First-principles data

Q: What does GGA-PBEsol give for WMo2N3 [P-3m1]?
A: The unit-cell parameter a is 2.833 Å, the c-axis lattice parameter is 17.03 Å, the density ρ is 11.72 g/cm3, the average distance from each atom to its closest neighbor is 2.160 Å, the shortest Mo–X distance (X in the first shell) is 2.154 Å and the maximum first-shell bond length around molybdenum is 2.180 Å.